First-principles data

2H-tungsten disulphide in P6$_3$/mmc, #194, P on the W site | DD-RSH-CAM (remark: this charge state isn't settled) | distance from the P atom to its nearest neighbour, S (charge -2): 2.28 Å | displacement of the P atom from the lattice site (charge -2): 0.55 Å
cubic cadmium(II) sulfide in F-43m, #216, P on the S site | r2SCAN | distance from the P atom to its nearest neighbour, S (charge +2): 2.11 Å | displacement of the P atom from the lattice site (charge +2): 1.10 Å | distance from the P atom to its nearest neighbour, S (charge +1): 2.21 Å | displacement of the P atom from the lattice site (charge +1): 0.71 Å | distance from the P atom to its nearest neighbour, Cd (charge 0): 2.49 Å | displacement of the P atom from the lattice site (charge 0): 0.05 Å
2H-molybdenum(IV) sulfide, P interstitial | DD-RSH-CAM | distance from the P atom to its nearest neighbour, S (charge 0): 1.92 Å | distance from the P atom to its nearest neighbour, S (charge -1): 1.89 Å